According to DFT (LDA), Sr2SeF2 [I4/mmm] has an incompressibility of 62 GPa.
At the SevenNet-l3i5 (machine-learned potential) level, Ba2CaSnTe4 [P2/m] shows an average volume per atom of 38.6 Å3/atom.
According to DFT-HSE06, MgZn4SSe4 [I-4m2] (-2% uniaxial strain along [001]) has an average volume per atom of 23.0 Å3/atom.
According to DFT-PBEsol, SrYGa4 [F-43m] has a formation energy of -0.50 eV per atom.